DFT (PBEsol) run on Nb10V (C2/m) finished: calculated band-gap energy = 0.0 eV